Computed values

zinc-blende AlP (space group F-43m), P on Al's site, in the growth that favours it most / r2SCAN with HSE06 band edges / formation energy with Fermi level in mid gap 1.43 eV
triclinic Ag₂CdZn₃Ga₂S₈ (space group P1, triclinic), Zn vacancy (V_Zn), crystallographic site 1a located at 0.49, 0.83, 0.76 / r2SCAN with HSE06 band edges (remark: further charges may be stable) / transition level above valence band (-1/-2) 1.01 eV / transition level below conduction band (-1/-2) 1.66 eV
CaAlTaO5 (space group C2/c), N on O's site, site 4e at 0 0.07 0.25 / r2SCAN with HSE06 band edges (remark: further charges may be stable) / transition level above valence band (+3/+2) 1.38 eV / transition level below conduction band (+3/+2) 4.16 eV / transition level above valence band (+2/0) 1.77 eV / transition level below conduction band (+2/0) 3.77 eV / transition level above valence band (0/-1) 2.22 eV / transition level below conduction band (0/-1) 3.33 eV
RbSb2 (space group C2/m), (001) surface, ending in Sb over Rb, from the bulk band edges / r2SCAN+rVV10 / electron affinity 2.82 eV
monoclinic gallium(III) oxide, Ga vacancy complexed with an Al atom occupying a Ga lattice site (V_Ga–Al_Ga) / hybrid DFT (HSE06) (remark: the host may rearrange around Al_Ga–v_Ga(-2); Al_Ga–v_Ga can rearrange into a lower defect) / transition level above valence band (-1/-2) 2.03 eV / transition level below conduction band (-1/-2) 2.16 eV / transition level above valence band (-2/-3) 2.13 eV / transition level below conduction band (-2/-3) 2.05 eV
orthorhombic Al₄SnO₇ (space group Pmn2₁, orthorhombic), Al self-interstitial (Alᵢ) / r2SCAN with HSE06 band edges (remark: further charges may be stable) / transition level above valence band (+3/+2) 1.47 eV / transition level below conduction band (+3/+2) 3.20 eV / transition level above valence band (+2/+1) 2.42 eV / transition level below conduction band (+2/+1) 2.25 eV
C28H28Br2Cd2N4O10 (space group P-1), (101) surface, ending in O over H / r2SCAN+rVV10 / tensile surface stress averaged over directions 0.2 N/m
tetragonal MgHg₂CdTe₄ (space group I4̄2m, tetragonal), self-trapped hole (STH) / r2SCAN+rVV10 (remark: no self-trapped carrier was found) / trapping energy 0.00 eV
rhombohedral CdGa₄P₄S (space group R3m, rhombohedral), O atom occupying a P lattice site (O_P), crystallographic site 3a located at 0, 0, 0.05 / r2SCAN with HSE06 band edges / emission width at 300 K (hole capture at charge 0) 0.25 eV
orthorhombic HgCdSe₂ (space group Pmn2₁, orthorhombic), neutral Cd vacancy (V_Cd), Cd-rich / r2SCAN+rVV10 / formation energy 3.01 eV
rhombohedral Sc₄RhPt₂Zn (space group R3̄m, rhombohedral), (011̄2) face, top layer half a layer of RhZn, then 2 Sc / DFT (r2SCAN) / work function 3.44 eV
Cu2TiSe3 (space group C2/m), Fe on Cu's site, site 4i at 0.04 0 0.16, in the growth that favours it most / r2SCAN with HSE06 band edges / formation energy with Fermi level at valence band top (charge +1) -0.01 eV / formation energy with Fermi level at valence band top (charge 0) 0.22 eV / formation energy with Fermi level at valence band top (charge -1) 0.99 eV
MgSi₀.₁₂₅Ge₀.₈₇₅P₂ (space group I4̄2d, tetragonal), substitutionally disordered alloy / DFT (r2SCAN) / mean nearest neighbour distances (Si–P) 2.26 Å / mean nearest neighbour distances (Ge–P) 2.33 Å
1T''-vanadium ditelluride, (201̄) face, top layer 2 Te, then Te / r2SCAN+rVV10 / cleavage energy 28.8 meV/Å² / tensile surface stress averaged over directions 0.3 N/m
InP, Ag migration by the interstitial mechanism, zinc-blende, charge +1 / RPA+ on r2SCAN's orbitals / migration barrier (in all three dimensions) 0.43 eV
beta-silicon nitride (space group P6₃/m, hexagonal), B atom occupying a Si lattice site (B_Si) / hybrid DFT (HSE06) / transition level above valence band (0/-1) 0.81 eV / transition level below conduction band (0/-1) 4.97 eV